First-principles data

[r2SCAN+rVV10] antipolar Pbca HfO2 (011) slab in vacuum (7 cation layers), indexed on a 10.0 × 5.2 × 5.0 Å cell, bare (remark: not checked against measurements): interlayer separation Δz between cation planes 1 and 2 (plane 1 at the surface, two-face average) = 1.619 Å, interlayer separation Δz between cation planes 2 and 3 (plane 1 at the surface, two-face average) = 1.874 Å, interlayer separation Δz between cation planes 3 and 4 (plane 1 at the surface, two-face average) = 1.812 Å
[r2SCAN+rVV10//rev-vdW-DF2] BCl3/Rh(211) (remark: the same calculation in rev-vdW-DF2 missed its lab check on binding energies; the slab's lower magnetic state isn't used): Gibbs free energy change on adsorption (harmonic) at 200 °C and 10 Pa = -0.94 eV, Gibbs free energy change on adsorption (harmonic) at 300 °C and 10 Pa = -0.70 eV, Gibbs free energy change on adsorption (harmonic) at 400 °C and 10 Pa = -0.46 eV
[LAK on r2SCAN geometries] amorphous InZnO_x (In/Zn = 5/1), O atom (bonded to 3 In and 1 Zn at 1.92 to 2.50 Å), defect-free, quenched sample 2 (remark: such values missed their lab check; a learned potential made the glass): ¹⁷O quadrupole coupling C_Q (eQV_zz/h) = -1.45 MHz
[r2SCAN+rVV10] freestanding ZrO2 membrane with (110) faces and 8 cation layers, derived from the polar oIII polymorph (Pca2_1), polar axis c, with 3 × (O replaced by NH) on each face per 37 Å² cell (remark: not checked against measurements; sensitive to the arrangement of H): vertical distance from cation layer 7 to cation layer 8, counted from the face where the vacuum level is higher = 1.555 Å
[LDA] few-layer MoS2 (N = 3) with AbA CaC AcA stacking order, sites lettered from the bottom, anions in capitals (remark: not checked against measurements): lattice constant (fixed at the monolayer value) = 3.120 Å, Δφ (electrostatic potential in vacuum, above minus below) = 83.4 mV, vertical 2D polarization (up is positive) = 0.738 pC/m
[r2SCAN+rVV10] P42/nmc-phase Hf0.5Zr0.5O2 whose cation sites are 6.25% Gd and whose O sites are 1.56% vacant, the vacancies compensating the dopant, clamped to the polar phase's (001) plane at -1% biaxial strain, in its own lowest orientation, one quasi-random Hf15Zr15Gd2O63 cell (remark: the tetragonal cell is distorted, and is tetragonal only on average): crystal volume per cation-sublattice site = 33.86 Å^3, half the trace of the in-plane stress tensor (tensile positive) = 0.1 GPa
[LAK on r2SCAN geometries] amorphous phase of In-Ga-Zn-O with 1:1:2 cation stoichiometry, O atom (bonded to 1 In, 1 Ga and 2 Zn at 1.91 to 2.43 Å), defect-free, quenched sample 3 (remark: such values missed their lab check; a learned potential made the glass): ¹⁷O quadrupole coupling C_Q (eQV_zz/h) = 3.34 MHz
[r2SCAN-D4/SMD//B3LYP-D4 with no outer waters] aqueous equilibrium [SiO2F2]²⁻ + HF + H2O ⇌ [SiF3(OH)3]²⁻ (remark: not checked against measurements, and ωB97M-V/SMD's mean absolute error on binding constants is 8.1 log units): logarithmic equilibrium constant log K at 25 °C = 12.2
[harmonic transition-state theory on optB88-vdW//rev-vdW-DF2] surface reaction SiHN(C(CH3)(NCH(CH3)2))(CH(CH3)2)(ads) → iPr-AMD(ads) + SiH(ads) on δ-Ni2Si(100) with Ni termination (lattice parameters b < a < c), iPr-amd: N,N'-diisopropylacetamidinate (remark: the same calculation in rev-vdW-DF2 missed its lab check on barriers): decadic logarithm of the forward rate coefficient in s⁻¹ at 200 °C = 5.0, decadic logarithm of the forward rate coefficient in s⁻¹ at 300 °C = 6.4, decadic logarithm of the forward rate coefficient in s⁻¹ at 400 °C = 7.4, base-10 logarithm of the per-site reverse rate constant in s⁻¹ at 300 °C and unit coverages = 5.7
[HSE] H_i near the interface of Si0.5Ge0.5 pseudomorphically grown on Si(001), 6.8 Å into the Si from interface 1, bonded to 2 Si at charge +1, bonded to 1 Si at charge -1 (remark: one site in one model; this method missed its lab check): isotropic 29Si hyperfine parameter at the most spin-polarized atom in charge state 0 = -112.3 MHz
[RPBE//rev-vdW-DF2] elementary step NH3* + F* ⟶ NH2* + HF* on F-precovered Mo(321) at 7.2 F per nm², 1.11 nm² cell (remark: not checked against measurements; an adsorbed state may be short-lived): reaction energy relative to isolated adsorbed species, without coadsorbate interactions = 0.97 eV
[ωB97M-V//ωB97X-D3(BJ)] gaseous SiEt(OMe), name: ethyl(methoxo)silicon (remark: not checked against measurements): vertical ionisation energy (VIE) = 8.19 eV, adiabatic ionization potential = 7.76 eV, adiabatic electron affinity (AEA) = 0.08 eV, vertical detachment energy of the anion = 0.24 eV